With RPBE, we obtain for diffusion of the Si self-interstitial along the (103)[010] symmetric tilt grain boundary in C11b MoSi2 (remark: not checked against measurements) a segregation energy from the same defect in bulk MoSi2 (negative if bound) of -0.78 eV.